the reaction Ni(CH2CHCH2)(Cp)* → Ni(CH2CHCH2)* + (Cp)* on Ni/Si-terminated NiSi(111) precovered with 4.3 I per nm² (1.16 nm² cell) was studied in harmonic transition-state theory on optB88-vdW//rev-vdW-DF2 (remark: the same calculation in rev-vdW-DF2 missed its lab check on clean surfaces' barriers; the layer rearranges into a higher form than its reference, and a lower one may exist; DFT didn't follow the whole path; may be too fast, as any rise to the separated fragments isn't counted), where its base-10 logarithm of the forward reaction rate constant in s⁻¹ at 200 °C equals 6.7, its base-10 logarithm of the forward reaction rate constant in s⁻¹ at 300 °C equals 7.8 and its base-10 logarithm of the forward reaction rate constant in s⁻¹ at 400 °C equals 8.6.
polar orthorhombic (Pca21) ZrO2 with Ca on 6.25% of the cation sites and Nb on 12.5% of the cation sites (stress-free, one quasi-random Zr26Nb4Ca2O64 cell, lowest unconstrained path found for polarization reversal in 32 formula units) was studied in r2SCAN+rVV10, where its VTS per cation equals 33.93 Å^3 and its theoretical E_gap (at the transition state) equals 3.56 eV.
Within LAK on r2SCAN geometries, an O atom (bonded to 4 Ga; 3.86 Å from the defect) at interstitial H (charge -1; as a hydroxyl; nearest metals Ga at 2.2 Å, In at 2.6 Å, Ga at 2.8 Å, Ga at 2.8 Å and Ga at 3.1 Å) in amorphous indium-gallium oxide (1:5 In:Ga) (remark: such values missed their lab check; a learned potential made the glass; metals trap two of the electrons, and in HSE06 such forms are almost never as stable as charge +1; includes a lasting rearrangement of the glass) is found to have a ¹⁷O C_Q of -2.31 MHz.
Within HSE06 on r2SCAN geometries, an O atom (bonded to 3 In at 2.11 to 2.14 Å) in amorphous indium-zinc oxide (5:1 In:Zn) (defect-free, quenched sample 6) (remark: such values missed their lab check; a learned potential made the glass) is found to have a ¹⁷O C_Q of 5.10 MHz.
Within HSE06 on r2SCAN geometries, wurtzite CdS (P6₃mc) in which Ga replaces 6.25% of the Cd atoms, a dopant density of 1.2×10²¹ cm⁻³ (periodic array of neutral dopants, at the undoped r2SCAN+rVV10 lattice, no spin-orbit coupling) (remark: not checked against measurements) is found to have a doping-induced valence band edge shift (aligned at the host cores) of -0.063 eV, a band-unfolding weight of the VBM state of 88 %, a Ga share of the VB edge of 0.1 %, a doping-induced conduction band edge shift (aligned at the host cores) of -0.405 eV, a conduction-band-edge spectral weight after doping of 83 % and a gallium character of the conduction band edge of 13 %.
Ru(EtCp)2 adsorbed on hydroxylated monoclinic HfO2(001), with 7.6 bridging OH per nm² (coverage 0.95 per nm², intact) was studied in HSE06-D3//r2SCAN+rVV10 (remark: not checked against measurements), where its adsorption energy, defined as E(adsorbate/surface) − E(surface) − E(free adsorbate) equals -1.27 eV.
A B(Mg)-N(O) pair in MgO (charge -1, spin 1/2, about Cs symmetry, nucleus: O with 1 B at 1.50 Å and 5 Mg at 2.10 to 2.35 Å, 1.5 Å from the atom with the most spin) was studied in HSE06 (remark: this charge is never the stable one), where its PAW-sphere p spin population of the atom equals 0.028 electrons.
an extra Pt atom in amorphous HfO2 (charge 0, mean over cells) was studied in r2SCAN+rVV10 on r2SCAN geometries (remark: not checked against measurements; a learned potential made the glass; a lower path may be missing), where its barrier to diffuse 10 Å from its lowest-energy site equals 3.14 eV.